Calculated properties

crystal & space group & system & theory & calculated electronic band gap [eV] \\
\hline
Suzuki-type Li$_{6}$MgCl$_{8}$ & Fm$\bar{3}$m & - & HSE06@PBE & 7.56 \\
Mg$_{3}$CdN$_{2}$I$_{2}$ & Cmm2 & uniaxial strain ∥ [010]: +1.6% & PBE+D3 & 0.85 \\